Calculated properties

compound & functional & remark & single-path hopping rate in the second most favorable direction at 25 °C [s⁻¹] & single-path hopping rate in the second most favorable direction at 100 °C [s⁻¹] & single-path hopping rate in the second most favorable direction at 250 °C [s⁻¹] & single-path hopping rate in the second most favorable direction at 400 °C [s⁻¹] \\
\hline
adsorbed Co monomer on a pseudomorphic Ag double layer on Mo(110) & transition-state theory on r2SCAN+rVV10 & not checked against measurements; a lower site may have been missed; a lower route may have been missed; the added element's arrangement is assumed & 700000 & 1.5e+07 & 5.1e+08 & 3.6e+09 \\
isolated Sn adatom on Rh(110) & transition-state theory on RPBE with PBEsol's prefactor & the same calculation in r2SCAN+rVV10 missed its lab check on barriers & 7.3e-07 & 0.0037 & 63 & 14000 \\
one Mg adatom on adsorbate-free wurtzite ZnO(10-10) & transition-state theory on r2SCAN+rVV10 & this method missed its lab check on barriers; the adatom is metastable, as it's lower once it enters or rearranges the surface & 2.6e-10 & 1.2e-05 & 2.8 & 2600 \\